With ωB97M-V//PBE0-D3(BJ), we obtain for the gas-phase reaction SbMe2Ph → SbMe2 + Ph (remark: not checked against measurements) a bond dissociation enthalpy at 298 K of 290.9 kJ/mol, a Gibbs energy of reaction at 298 K and 1 bar of 238 kJ/mol, a Gibbs energy of reaction at 500 K and 1 bar of 200 kJ/mol and a Gibbs energy of reaction at 700 K and 1 bar of 164 kJ/mol.

With CCSD(T)//PBE0-D3(BJ), we obtain for the gas-phase reaction Hf(MeCp)Cl3 → Hf(MeCp)Cl2 + Cl (remark: not checked against measurements) a bond dissociation enthalpy at 298 K of 486.7 kJ/mol.

With CCSD(T)//PBE0-D3(BJ), we obtain for the gas-phase reaction Zr(NMe2)4(OMe2) → Zr(NMe2)4 + Me2O (remark: not checked against measurements) a bond dissociation enthalpy at 298 K of 48.1 kJ/mol.

Calculations on the gas-phase reaction Ti(tBu)(OMe)3 → Ti(OMe)3 + tBu with ωB97M-V//PBE0-D3(BJ) (remark: unsure, as CCSD(T) disagrees) yield a bond dissociation enthalpy at 298 K of 193.6 kJ/mol, a Gibbs energy of reaction at 298 K and 1 bar of 125 kJ/mol, a Gibbs energy of reaction at 500 K and 1 bar of 77 kJ/mol and a Gibbs energy of reaction at 700 K and 1 bar of 30 kJ/mol.

Calculations on the gas-phase reaction TiCp2Cl2 → TiCp2Cl + Cl with ωB97M-V//PBE0-D3(BJ) (remark: unsure, as CCSD(T) disagrees) yield a bond dissociation enthalpy at 298 K of 287.8 kJ/mol, a Gibbs energy of reaction at 298 K and 1 bar of 243 kJ/mol, a Gibbs energy of reaction at 500 K and 1 bar of 213 kJ/mol and a Gibbs energy of reaction at 700 K and 1 bar of 183 kJ/mol.

With CCSD(T)//PBE0-D3(BJ), we obtain for the gas-phase reaction BMe2(OH) → BMe2 + OH (remark: not checked against measurements) a bond dissociation enthalpy at 298 K of 622.6 kJ/mol.

Calculations on the gas-phase reaction GaEt2 → GaEt + Et with CCSD(T)//PBE0-D3(BJ) (remark: not checked against measurements) yield a bond dissociation enthalpy at 298 K of 117.3 kJ/mol.

With ωB97M(2)//PBE0-D3(BJ), we obtain for the gas-phase reaction Ti(C5Me5)(NEt2)3 → Ti(C5Me5)(NEt2)2 + NEt2 (remark: not checked against measurements) a bond dissociation enthalpy at 298 K of 264.5 kJ/mol.

With PBE0-D3(BJ), we obtain for the gas-phase reaction Y(NiPr2)3 → Y(NiPr2)2 + NiPr2 (remark: not checked against measurements) a bond dissociation enthalpy at 298 K of 359.2 kJ/mol and a reaction entropy at 298 K and 1 bar of 215 J/(mol K).

With r2SCAN-D4//PBE0-D3(BJ), we obtain for the gas-phase reaction WCl3(NMe2)3 → WCl3(NMe2)2 + NMe2 (remark: not checked against measurements) a bond dissociation enthalpy at 298 K of 206.0 kJ/mol.

With ωB97M-V//PBE0-D3(BJ), we obtain for the gas-phase reaction AuBr → Au + Br (remark: not checked against measurements) a bond dissociation enthalpy at 298 K of 248.1 kJ/mol, a Gibbs energy of reaction at 298 K and 1 bar of 220 kJ/mol, a Gibbs energy of reaction at 500 K and 1 bar of 202 kJ/mol and a Gibbs energy of reaction at 700 K and 1 bar of 182 kJ/mol.

Calculations on the gas-phase reaction BCpMe2 → BCpMe + Me with r2SCAN-D4//PBE0-D3(BJ) (remark: not checked against measurements) yield a bond dissociation enthalpy at 298 K of 365.1 kJ/mol.

Calculations on the gas-phase reaction Cu(guan)2 → Cu(guan) + guan (guan: N,N'-diisopropyl-2-dimethylamidoguanidinato) with ωB97M(2)//PBE0-D3(BJ) (remark: not checked against measurements) yield a bond dissociation enthalpy at 298 K of 271.3 kJ/mol.

Calculations on the gas-phase reaction Ta(GeH3)Cl4 → TaCl4 + GeH3 with ωB97M-V//PBE0-D3(BJ) (remark: not checked against measurements) yield a bond dissociation enthalpy at 298 K of 160.0 kJ/mol, a Gibbs energy of reaction at 298 K and 1 bar of 115 kJ/mol, a Gibbs energy of reaction at 500 K and 1 bar of 84 kJ/mol and a Gibbs energy of reaction at 700 K and 1 bar of 54 kJ/mol.

Calculations on the gas-phase reaction Hf(SiMe3)(OMe)3 → Hf(OMe)3 + SiMe3 with ωB97M-V//PBE0-D3(BJ) (remark: not checked against measurements) yield a bond dissociation enthalpy at 298 K of 270.6 kJ/mol, a Gibbs energy of reaction at 298 K and 1 bar of 211 kJ/mol, a Gibbs energy of reaction at 500 K and 1 bar of 167 kJ/mol and a Gibbs energy of reaction at 700 K and 1 bar of 124 kJ/mol.

With ωB97M-V//PBE0-D3(BJ), we obtain for the gas-phase reaction BiBr2 → BiBr + Br (remark: not checked against measurements; spin-orbit coupling is treated only roughly) a bond dissociation enthalpy at 298 K of 201.6 kJ/mol, a Gibbs energy of reaction at 298 K and 1 bar of 171 kJ/mol, a Gibbs energy of reaction at 500 K and 1 bar of 150 kJ/mol and a Gibbs energy of reaction at 700 K and 1 bar of 128 kJ/mol.